Computed values

Task: estimate the HSE06 on r²SCAN geometries result for an extra In atom in amorphous SiO2 of low density (charge +2, Fermi level at mid-gap, mean over cells' lowest sites) (remark: not checked against measurements; the glass is a bond-switching model).
Answer: solution energy (against a free In atom) 1.48 eV

Task: estimate the RPBE on r²SCAN geometries result for interstitial Mo in CoSi2 (Fm-3m) (remark: not checked against measurements).
Answer: solution energy (against bulk Mo) 0.22 eV

Q: What does RPBE on r²SCAN geometries give for a Co substitutional on N in NTa (P6̄m2, #187) (remark: not checked against measurements)?
A: The solution energy (against bulk Co and N2) is 7.21 eV.

Q: What does r2SCAN meta-GGA give for a Mn substitutional on Al in Al₃Ti (I4/mmm, #139) (the lowest of the inequivalent sites, rich limits set by the pure elements or spontaneous vacancies, ignoring other compounds) (remark: not checked against measurements)?
A: The solution energy (Ti-rich, Mn from bulk Mn) is 0.13 eV and the solution energy (Al-rich, Mn from bulk Mn) is 0.71 eV.

Task: estimate the RPBE on r²SCAN geometries result for an Ag atom inserted into amorphous W₂C (relaxed from the largest voids, mean over sites) (remark: not checked against measurements; a learned potential made the glass; the glass settled further at some sites).
Answer: solution energy (against bulk Ag) 2.56 eV

Q: What does PBEsol on r²SCAN geometries give for Pt on Al's site in RuAl (Pm-3m) (remark: not checked against measurements)?
A: The solution energy (against bulk Pt and bulk Al) is 1.76 eV.

Task: estimate the PBE0-D3(BJ) on r²SCAN+rVV10 geometries result for one Kr atom in amorphous SiO₂ (OH/Si = 1/6, modeled as Si₃₆O₇₅H₆) (at one cell's lowest site, centred 3.16 Å from the nearest atom of the undisturbed glass, closest contact Kr to O 3.23 Å) (remark: not checked against measurements; the glass is a bond-switching model).
Answer: solution energy (from the free gas, negative if bound) -0.18 eV

Q: What does PBEsol on r²SCAN geometries give for a Mn substitutional on N in AlN₂Ti (I4₁/amd, #141) (an ordered alloy) (remark: not checked against measurements)?
A: The solution energy (against bulk Mn and N2) is 8.51 eV.

Q: What does PBEsol on r²SCAN geometries give for interstitial Mg in a-SiCN:H with 39 at.% H (charge 0, mean over cells' lowest sites) (remark: not checked against measurements; the glass is a bond-switching model)?
A: The solution energy (against bulk Mg) is 0.08 eV and the solution energy (against a free Mg atom) is -1.63 eV.

Task: estimate the r2SCAN meta-GGA result for Pd on Ti's site in TiSi2 (Fddd) (rich limits set by the pure elements or spontaneous vacancies, ignoring other compounds) (remark: not checked against measurements).
Answer: solution energy (Ti-rich, Pd from bulk Pd) 1.70 eV and solution energy (Si-rich, Pd from bulk Pd) 0.11 eV

Q: What does r²SCAN+rVV10 on r²SCAN geometries give for an K atom inserted into amorphous Ga₂O₃ (charge +1, Fermi level at mid-gap, mean over cells' lowest sites) (remark: not checked against measurements; a learned potential made the glass)?
A: The solution energy (against bulk K) is -3.40 eV and the solution energy (against a free K atom) is -4.32 eV.

Task: estimate the r2SCAN meta-GGA result for an extra Mg atom in amorphous Ta36Si14N50 (relaxed from the largest voids, mean over sites) (remark: not checked against measurements; a learned potential made the glass; the glass settled further at some sites).
Answer: solution energy (against bulk Mg) -0.83 eV

Q: What does RPBE on r²SCAN geometries give for an Al substitutional on C in CMo₂ (Pbcn, #60) (rich limits set by the pure elements or spontaneous vacancies, ignoring other compounds) (remark: not checked against measurements)?
A: The solution energy (Mo-rich, Al from bulk Al) is 4.26 eV and the solution energy (C-rich, Al from bulk Al) is 4.80 eV.

Task: estimate the PBEsol on rescaled RPBE geometries result for interstitial Cl in Ni (Fm3̄m, #225) (ferromagnetic, most stable site, Cl next to 6 Ni, Cl taken from HCl with release of H2) (remark: not checked against measurements).
Answer: solution energy (without zero-point energy) 5.27 eV and solution energy (with zero-point energy from RPBE) 5.29 eV

Task: estimate the RPBE on r²SCAN geometries result for an Mo atom inserted into amorphous Ta₂N (relaxed from the largest voids, mean over sites) (remark: not checked against measurements; a learned potential made the glass).
Answer: solution energy (against bulk Mo) 0.62 eV

Task: estimate the rev-vdW-DF2 on r²SCAN+rVV10 geometries result for one H2O molecule in amorphous Al₂SiO₅ network (at one cell's lowest site, centred 1.87 Å from the nearest atom of the undisturbed glass, closest contact H to O 1.39 Å) (remark: not checked against measurements; a learned potential made the glass; for the intact gas, which may also react with the glass).
Answer: solution energy (from the free gas, negative if bound) -1.28 eV